Simulation summary

BaAu2SiSe4 (No. 23) was studied in r²SCAN+rVV10 and r²SCAN, where its wavenumber ν̃ of the most intense IR line equals 382 1/cm, its infrared intensity I_IR of the strongest IR-active phonon equals 489 km/mol, its sum of IR intensities equals 1312 km/mol and its ω_LO,max equals 421 1/cm.
Within r²SCAN+rVV10, CrSBr (No. 59) (at 600 K) is found to have a median phonon mean free path for heat conduction of 14 nm, a median velocity of the phonons responsible for heat conduction of 2.6 km/s and a median heat-carrier lifetime of 5.5 ps.
Within DFT-r2SCAN, Hf2ZrN4 (No. 63) (at 600 K) is found to have a κ_L ∥ a (within one 100 nm grain) of 8.0 W/m-K, a phonon thermal conductivity in the b direction inside one 100 nm grain of 3.4 W/m-K and an intragrain lattice thermal conductivity along c for a grain size of 100 nm of 3.2 W/m-K.
Within DFT-r2SCAN, CaPdIn4 (No. 63) is found to have a ρ (I ∥ a) at 300 K of 12 μΩ cm, a ρ (I ∥ b) at 300 K of 21 μΩ cm and a resistivity ρ_c at T = 300 K of 17 μΩ cm.